Calculations on an ordered monolayer of the phosphonic acid C10H6F17O3P (R-PO(OH)2 → RPO3H* + ½ H2, R = 1H,1H,2H,2H-perfluorodecyl) on clean cobalt (0001) surface (2.72 molecules per nm², 1 per cell) with r2SCAN+rVV10 on rev-vdW-DF2 geometries (remark: not checked against measurements; uncertain by about 0.2 μB) yield a change in slab spin moment due to the molecular overlayer (ferromagnetic state) of 0.7 μB per molecule.

With BEEF-vdW on rev-vdW-DF2 geometries, we obtain for an ordered monolayer of the phosphonic acid C10H6F17O3P (R-PO(OH)2 → RPO3H* + ½ H2, R = 1H,1H,2H,2H-perfluorodecyl) on clean nickel (111) surface (2.75 molecules per nm², 1 per cell) (remark: not checked against measurements; uncertain by about 0.2 μB) a change in slab spin moment due to the molecular overlayer (ferromagnetic state) of 0.1 μB per molecule.